crystal	space group	system	theory	surface energy [J/m2]
In3AsSe2S	Pmn2_1	(110) face	r2SCAN+rVV10	0.54